r²SCAN gives PtAl2 in I4/mmm (-1% biaxial strain in the (001) plane) a lowest optical phonon at the zone centre (negative if imaginary) of 166.3 cm⁻¹.
PET-OMAD-S (machine-learned potential) predicts that Zr3W3Zn4 in Amm2 has a lowest optical phonon at the zone centre (negative if imaginary) of -26.42 cm⁻¹.
GGA-PBE gives Sr2ZrVO6 in P4/mmm a lowest optical phonon at the zone centre (negative if imaginary) of -209.6 cm⁻¹.
r2SCAN+D3(BJ) gives NbPtS2Se2 in P3m1 a lowest optical phonon at the zone centre (negative if imaginary) of 29.37 cm⁻¹.
PET-OMat-S (machine-learned potential) predicts that CuAu-I-type GaAs0.5Sb0.5 has a lowest optical phonon at the zone centre (negative if imaginary) of 64.00 cm⁻¹.
SevenNet-0 (machine-learned potential) gives CoTa2 in Fm-3m (using the CoCu2 cell parameters) a lowest optical phonon at the zone centre (negative if imaginary) of 142.6 cm⁻¹.
GGA-PBEsol predicts that ScInAl2O6 in R3 (-1% equibiaxial strain in (11-20)) has a lowest optical phonon at the zone centre (negative if imaginary) of 168.2 cm⁻¹.
DFT-LDA gives ordered Sc0.5Ga0.5N in R-3m (using the ScInN2 cell parameters) a lowest optical phonon at the zone centre (negative if imaginary) of 28.51 cm⁻¹ and a mean electronic relative permittivity of 9.922.
PBE+D3 predicts that GeSSe in P3m1 ((0001) biaxial strain, ε∥ = -2.4%, ε⊥ = 0) has a lowest optical phonon at the zone centre (negative if imaginary) of 114.1 cm⁻¹.
GGA-PBE predicts that LaGa2 in P6/mmm has a lowest optical phonon at the zone centre (negative if imaginary) of 34.06 cm⁻¹.
PET-MAD-S 1.6 (machine-learned potential) gives W3Ag in P2/m a lowest optical phonon at the zone centre (negative if imaginary) of 73.81 cm⁻¹.
PET-OMat-S (machine-learned potential) gives GeVN2F2 in Pm a lowest optical phonon at the zone centre (negative if imaginary) of -59.90 cm⁻¹.